When SrSc2Ga4 in No. 71 is calculated with DFT (r2SCAN), the mean Bader basin volume (Sr) is 18.6 Å³, the mean Bader basin volume (Sc) is 13.6 Å³ and the mean Bader basin volume (Ga) is 27.0 Å³.
We ran r2SCAN+rVV10 on C12H12O2S in No. 1 and found that its mean Bader basin volume (C) is 9.7 Å³, its mean Bader basin volume (H) is 6.3 Å³, its mean Bader basin volume (O) is 16.4 Å³ and its mean Bader basin volume (S) is 26.7 Å³.
When Cu2AlTeSe2 in No. 36 is calculated with DFT (r2SCAN), the mean Bader basin volume (Cu) is 15.3 Å³, the mean Bader basin volume (Al) is 7.5 Å³, the mean Bader basin volume (Te) is 39.5 Å³ and the mean Bader basin volume (Se) is 30.1 Å³.
When La2NiPd4Sb3 in P-4m2 is calculated with DFT (r2SCAN), the mean Bader basin volume (La) is 22.9 Å³, the mean Bader basin volume (Ni) is 15.7 Å³, the mean Bader basin volume (Pd) is 20.9 Å³ and the mean Bader basin volume (Sb) is 23.7 Å³.
When UNpSbN2 in No. 107 is calculated with DFT (r2SCAN), the mean Bader basin volume (U) is 18.6 Å³, the mean Bader basin volume (Np) is 18.9 Å³, the mean Bader basin volume (Sb) is 34.2 Å³ and the mean Bader basin volume (N) is 11.8 Å³.
When NbV2Al in No. 225 is calculated with DFT (r2SCAN), the mean Bader basin volume (Nb) is 18.7 Å³, the mean Bader basin volume (V) is 14.0 Å³ and the mean Bader basin volume (Al) is 15.3 Å³.
We ran DFT (r2SCAN) on Cs4Rb2Zn2O5 in No. 12 and found that its mean Bader basin volume (Cs) is 35.2 Å³, its mean Bader basin volume (Rb) is 25.5 Å³, its mean Bader basin volume (Zn) is 15.6 Å³ and its mean Bader basin volume (O) is 18.4 Å³.
When NbO2F in P212121 is calculated with DFT (r2SCAN), the mean Bader basin volume (Nb) is 9.2 Å³, the mean Bader basin volume (O) is 14.5 Å³ and the mean Bader basin volume (F) is 13.4 Å³.
When Zr2Ru3Bi2 in R3m is calculated with DFT (r2SCAN), the mean Bader basin volume (Zr) is 14.3 Å³, the mean Bader basin volume (Ru) is 19.8 Å³ and the mean Bader basin volume (Bi) is 23.6 Å³.
When Ba3Ag4Ga4 in No. 71 is calculated with DFT (r2SCAN), the mean Bader basin volume (Ba) is 28.4 Å³, the mean Bader basin volume (Ag) is 27.9 Å³ and the mean Bader basin volume (Ga) is 24.4 Å³.
We ran DFT (r2SCAN) on Sr2YAg5S6 in C2/m and found that its mean Bader basin volume (Ag) is 19.9 Å³, its mean Bader basin volume (Sr) is 18.8 Å³, its mean Bader basin volume (Y) is 14.5 Å³ and its mean Bader basin volume (S) is 26.4 Å³.
We ran r2SCAN+rVV10 on MnGeSe3 in No. 148 and found that its mean Bader basin volume (Mn) is 11.8 Å³, its mean Bader basin volume (Ge) is 16.1 Å³ and its mean Bader basin volume (Se) is 28.6 Å³.
When inverse spinel NiMn2O4 in No. 74 is calculated with r2SCAN+U, the mean Bader basin volume (Ni) is 8.7 Å³, the mean Bader basin volume (Mn) is 9.2 Å³ and the mean Bader basin volume (O) is 11.8 Å³.
We ran DFT (r2SCAN) on RhCuSn4 in I4/mcm and found that its mean Bader basin volume (Rh) is 19.0 Å³, its mean Bader basin volume (Cu) is 14.5 Å³ and its mean Bader basin volume (Sn) is 22.2 Å³.
We ran DFT (r2SCAN) on Co5Ni4 in No. 139 and found that its mean Bader basin volume (Co) is 10.5 Å³ and its mean Bader basin volume (Ni) is 10.8 Å³.
We ran r2SCAN+U on Ca2Cr2O7 in C2/m and found that its mean Bader basin volume (Ca) is 12.5 Å³, its mean Bader basin volume (Cr) is 7.6 Å³ and its mean Bader basin volume (O) is 17.0 Å³.
We ran DFT (r2SCAN) on Mg2In3Bi in No. 2 and found that its mean Bader basin volume (Mg) is 8.2 Å³, its mean Bader basin volume (In) is 30.7 Å³ and its mean Bader basin volume (Bi) is 48.1 Å³.
We ran r2SCAN+rVV10 on K2Mg2SbAs in No. 99 and found that its mean Bader basin volume (K) is 23.7 Å³, its mean Bader basin volume (Mg) is 7.3 Å³, its mean Bader basin volume (Sb) is 58.5 Å³ and its mean Bader basin volume (As) is 52.4 Å³.
We ran DFT (r2SCAN) on Sc3Ni4Sn2Si2 in No. 71 and found that its mean Bader basin volume (Sc) is 11.0 Å³, its mean Bader basin volume (Ni) is 14.3 Å³, its mean Bader basin volume (Sn) is 26.4 Å³ and its mean Bader basin volume (Si) is 15.9 Å³.
We ran r2SCAN+rVV10 on C12H26S2 in No. 2 and found that its mean Bader basin volume (C) is 8.1 Å³, its mean Bader basin volume (H) is 6.4 Å³ and its mean Bader basin volume (S) is 26.6 Å³.
We ran DFT (r2SCAN) on CaYAu3 in No. 63 and found that its mean Bader basin volume (Ca) is 14.0 Å³, its mean Bader basin volume (Y) is 16.1 Å³ and its mean Bader basin volume (Au) is 28.6 Å³.
When P2TeO7 in No. 2 is calculated with DFT (r2SCAN), the mean Bader basin volume (P) is 2.8 Å³, the mean Bader basin volume (Te) is 16.2 Å³ and the mean Bader basin volume (O) is 15.6 Å³.
We ran DFT (r2SCAN) on CuSc5Se8 in No. 216 and found that its mean Bader basin volume (Cu) is 16.3 Å³, its mean Bader basin volume (Sc) is 11.2 Å³ and its mean Bader basin volume (Se) is 33.6 Å³.
When K3TlMn2Br9 in P-3m1 is calculated with r2SCAN+U+rVV10, the mean Bader basin volume (K) is 25.4 Å³, the mean Bader basin volume (Tl) is 23.7 Å³, the mean Bader basin volume (Mn) is 11.7 Å³ and the mean Bader basin volume (Br) is 39.5 Å³.
When Ta5RhIr4 in P4/mmm is calculated with DFT (r2SCAN), the mean Bader basin volume (Ta) is 13.0 Å³, the mean Bader basin volume (Rh) is 17.5 Å³ and the mean Bader basin volume (Ir) is 18.8 Å³.
We ran DFT (r2SCAN) on Sc5Sb in No. 189 and found that its mean Bader basin volume (Sc) is 20.1 Å³ and its mean Bader basin volume (Sb) is 39.3 Å³.
When Fe4NiPd15 in P4/mmm is calculated with DFT (r2SCAN), the mean Bader basin volume (Fe) is 10.7 Å³, the mean Bader basin volume (Ni) is 11.4 Å³ and the mean Bader basin volume (Pd) is 15.5 Å³.
When SrScIn2 in Pmma is calculated with DFT (r2SCAN), the mean Bader basin volume (Sr) is 21.4 Å³, the mean Bader basin volume (Sc) is 14.0 Å³ and the mean Bader basin volume (In) is 36.6 Å³.
We ran r2SCAN+rVV10 on Rb4Np3PuS8 in No. 166 and found that its mean Bader basin volume (Rb) is 27.8 Å³, its mean Bader basin volume (Np) is 21.4 Å³, its mean Bader basin volume (Pu) is 21.2 Å³ and its mean Bader basin volume (S) is 32.6 Å³.
When C15H12FN3O2 in No. 2 is calculated with r2SCAN+rVV10, the mean Bader basin volume (C) is 9.3 Å³, the mean Bader basin volume (H) is 5.8 Å³, the mean Bader basin volume (O) is 15.9 Å³, the mean Bader basin volume (N) is 17.3 Å³ and the mean Bader basin volume (F) is 15.6 Å³.
When Zr2CuAl3 in P63/mmc is calculated with DFT (r2SCAN), the mean Bader basin volume (Zr) is 16.9 Å³, the mean Bader basin volume (Cu) is 20.1 Å³ and the mean Bader basin volume (Al) is 15.8 Å³.
When Y2Pt5B in No. 8 is calculated with DFT (r2SCAN), the mean Bader basin volume (Y) is 14.2 Å³, the mean Bader basin volume (Pt) is 22.0 Å³ and the mean Bader basin volume (B) is 6.4 Å³.